First-principles data

crystal  space group  case  theory  remark  specific surface energy [J/m2]
orthorhombic platinum monosilicide  #62  (001) surface, 12.0 Å film  PBEsol  doubtful: it includes the strain energy of another functional's geometry  1.73